Task: estimate the r²SCAN+D3(BJ) result for Ba$_4$Hf$_3$O$_{10}$ (space group I4/mmm) (remark: without LO-TO splitting).
Answer: highest-frequency Γ mode without LO–TO splitting 718 cm⁻¹